Compound; Symmetry; System; Method; Remark; Result; lab value
Fe8Ir; #139; -; DFT-PBEsol; -; magnetization M 2.1 μB per atom; -
Ir3Ru; #123; (110)-oriented surface, 5.7 Å thick; DFT-r2SCAN; -; surface energy per unit area 3.3 J/m2; -
MgAgSn; I4/mmm; -; DFT-r2SCAN; -; DOS near E_F (about ±0.4 eV) 0.333 states/eV per atom; -
HfInSc2; #123; (110)-oriented surface, 6.9 Å thick; DFT-HSE06; doubtful: it includes the strain energy of another functional's geometry; surface energy per unit area 1.3 J/m2; -
As2Sc6SeTe3; #2; iodine incorporated on the tellurium sublattice (site 1 of 2), substitution level 1/9; r²SCAN+SOC; -; DOS near E_F (about ±0.4 eV) 0.512 states/eV per atom; -
CGeSi6; #38; bismuth incorporated on the germanium sublattice, substitution level 1/4; DFT-HSE06; -; DOS near E_F (about ±0.4 eV) 0.100 states/eV per atom; -
FOV; #92; (001)-oriented surface, 4.6 Å thick; DFT-HSE06; -; surface energy per unit area 1.6 J/m2; -
C4Si2TaTi5; #164; -; DFT-r2SCAN; -; DOS near E_F (about ±0.4 eV) 0.308 states/eV per atom; -
AgBrCl; #8; -; HSE06+D3(BJ); -; "DOS near E_F (about ±0.2 eV) 0.617 states/eV per atom; average band velocity magnitude at E_F 3.846 10⁵ m/s"; -
BaIrNiZn; R3m; (11-20) surface, 4.3 Å film; BEEF-vdW; -; DOS near E_F (about ±0.2 eV) 0.735 states/eV per atom; -
AsGa2In4P5; #8; neutral phosphorus vacancy (site 5 of 5), 36-atom cell, chemical potentials of the pure elements; DFT (LDA); doubtful: it includes the strain energy of another functional's geometry; E_f 2.9 eV; -
Bi2GeO5; #8; arsenic incorporated on the oxygen sublattice (site 3 of 4), substitution level 1/20; DFT (LDA); -; "total spin moment m_s of the cell 1 μB; largest single-site spin moment (m_max) 0.765 μB"; -
ordered GaP0.875As0.125; #42; cadmium incorporated on the gallium sublattice (site 4 of 4), substitution level 1/24; PET-MAD-S 1.6 (machine-learned potential); -; ΔE_sub 1.1 eV; -
NbO3Sr; #167; (11-20)-oriented surface, 11.4 Å thick; DFT-PBEsol; -; DOS near E_F (about ±0.2 eV) 0.351 states/eV per atom; -
Al2AsIn4P3Sb2; #146; -; PBE0; -; calculated E_g 1.1 eV; -
Fe4Sn6Y; #121; (001)-oriented surface, 4.7 Å thick; DFT-r2SCAN; -; "average distance from each atom to its closest neighbor 2.693 Å; height difference between the highest and lowest nuclei in the film 3.771 Å; closest atom–atom distance 2.360 Å"; -
Cu4La3O2P4; #139; -; MACE-MPA-0 (machine-learned potential); -; cell volume per atom 17 Å³/atom; -
Sr2Mg5Ag5; Pmmm; -; BEEF-vdW; -; ΔE_f -0.2 eV/atom; -
CInNiRh2; #123; neutral nickel vacancy, 30-atom cell, chemical potentials of the pure elements; DFT-r2SCAN; -; E_f 0.4 eV; -
Ga4SrY; #119; (100)-oriented surface, 4.2 Å thick; r²SCAN+SOC; -; work function 3.3 eV; -
D022 Pd3Ta; -; molybdenum incorporated on the palladium sublattice (site 1 of 2), substitution level 1/27; DFT-r2SCAN; -; ΔE_sub 1.7 eV; -
Y2Cr2CSi2; C2/m; neutral Cr-on-Y antisite, 28-atom cell; DFT-PBEsol; -; "DOS near E_F (about ±0.4 eV) 0.577 states/eV per atom; spin polarisation near the Fermi level 13.18 %; total spin moment m_s of the cell 3.103 μB; largest single-site spin moment (m_max) 2.568 μB"; -
O3ReSr; #12; antimony incorporated on the rhenium sublattice, substitution level 1/6; DFT-HSE06; doubtful; ΔE_sub 2.0 eV; -
CMo2; #166; -; DFT (LDA); -; calculated E_g 0.0 eV; CMo2 (phase not stated): band gap 0 eV (a metal, no gap)